formula; symmetry; case; theory; remark; wavenumber of the lowest-lying optical phonon at the Brillouin zone centre (negative if imaginary) [cm⁻¹]
Al3InTi4; Cmmm, #65; -; PET-OMAD-S (machine-learned potential); -; 143.5
Zn2PdTi; P4/mmm, #123; -; SevenNet-0 (machine-learned potential); doubtful: it relaxed to a cell whose proportions differ from the given one's by over 8%; 101.0
ZnMgO2; P3m1, #156; -; SevenNet-l3i5 (machine-learned potential); -; 129.2
hcp Cu; -; +1.2% (11-20) biaxial strain; ADP (force field); -; 102.6